| formula | space group | system | theory | surface energy σ [J/m2] |
|---|---|---|---|---|
| Ta3AlC2 | P63/mmc | (0001) surface | r2SCAN | 2.62 |
| hexagonal Mn3Sn2Ge(20-21) surface | #191 | - | r2SCAN | 1.09 |